Computed values

Task: estimate the r2SCAN+rVV10 result for a Si dangling bond back-bonded to two O atoms and one Si atom near the SiO2/Si0.75Ge0.25(110) interface (Si0.75Ge0.25 strained to Si) (1.4 Å into the amorphous SiO2 from interface 1, total charge 0, reaction: Si-F + H2O → Si-OH + HF) (remark: one path at one site in one model; an end point may not be fully relaxed; the reactants have a lower arrangement; not checked against measurements).
Answer: total-energy change from initial to final state -0.38 eV

Task: estimate the hybrid DFT (HSE06) result for a Ge dangling bond (backed by two Ge and one Si) near the interface of SiO2 on relaxed Si0.25Ge0.75(001) (0.5 Å into the Si0.25Ge0.75 from interface 2, total charge +1, reaction: Ge-H → bare Ge + H in a nearby bond) (remark: one path at one site in one model; a carrier stays in the bands, so the reacting atoms have another charge; this method missed its lab check).
Answer: total-energy change from initial to final state 1.44 eV

Task: estimate the r2SCAN+rVV10 result for a threefold-coordinated Ga atom with one dangling bond and three N neighbours, near the interface between SiO2 and the polar faces of GaN (0.7 Å into the GaN from interface 1, the Ga face, (0001), of GaN against SiO2, total charge 0, reaction: among the atoms of Ga-Cl + H2O, a step that breaks Ga-O, Ga-O and Ga-Cl and forms Ga-Cl, Ga-O and Ga-O) (remark: one path at one site in one model; not checked against measurements).
Answer: total-energy change from initial to final state -0.36 eV

Task: estimate the r2SCAN+rVV10 result for a Si₂Ge≡Ge• centre near the SiO2/relaxed Si0.5Ge0.5(001) interface (0.9 Å into the Si0.5Ge0.5 from interface 1, total charge 0, reaction: Ge• + HCl → Ge-Cl + H) (remark: one path at one site in one model; the released atom ends up bonded, not free; an end point may not be fully relaxed; the path dips below its start; the path dips below its end; the products have a lower arrangement; not checked against measurements).
Answer: total-energy change from initial to final state -0.32 eV

Task: estimate the RPBE result for an O vacancy near the interface of the (001) face of monoclinic HfO2 on amorphous SiO2 (0.8 Å into the monoclinic HfO2 from interface 2, total charge 0, reaction: among the atoms of the O vacancy + H2, a step that forms Hf-H) (remark: one path at one site in one model; the start was held apart, and is no minimum; not checked against measurements).
Answer: total-energy change from initial to final state -1.70 eV

Task: estimate the DFT (r2SCAN) result for the •Si≡Si3 defect near the HfO2/Si(001) interface (0.7 Å into the Si from interface 2, the lower (001) face of Si against HfO2, total charge 0, reaction: Si-Cl + H2O → Si-OH + HCl) (remark: one path at one site in one model; an end point may not be fully relaxed; the path dips below its end; not checked against measurements).
Answer: total-energy change from initial to final state -0.40 eV

Q: What does RPBE give for a regular Al-O bond near the interface of Al2O3 on Ge(001) (0.9 Å into the amorphous Al2O3 from interface 1, the upper (001) face of Ge against Al2O3, total charge 0, reaction: Al-O + H2O → Al-OH + H-O) (remark: one path at one site in one model; an end point may not be fully relaxed; the end is hardly a minimum; the path dips below its start; not checked against measurements)?
A: The total-energy change from initial to final state is 0.70 eV.